First-principles data

Crystal	Space group	Case	Functional	Total magnetic moment per atom [μ_B/atom]
rhombohedral CoSnO₃	R3̄	-3% uniaxial strain along [0001]	r²SCAN	0.60